[TiO(C2H5NO2)(H2O)4]2+ cation in aqueous media, distorted octahedral, singlet, ligand bound by 1 carboxyl O, protonated at amine N; ligand, in any protonation state: glycinate by ωB97M-V/SMD//B3LYP-D4 with no outer waters → highest occupied MO energy -10.904 eV, energy of the lowest unoccupied molecular orbital (which may be diffuse) 0.135 eV, gas-to-solution transfer energy (continuum solvent model) -1004.1 kJ mol⁻¹, magnitude of the dipole moment with the center of mass as origin 21.72 D
Ga(NH3)6³⁺ (aq), oct., spin mult. 1 by ωB97M-V/SMD//B3LYP-D4 with no outer waters → highest occupied MO energy -11.643 eV, energy of the lowest unoccupied molecular orbital (which may be diffuse) 0.273 eV, gas-to-solution transfer energy (continuum solvent model) -1801.5 kJ mol⁻¹, magnitude of the dipole moment with the center of mass as origin 0.01 D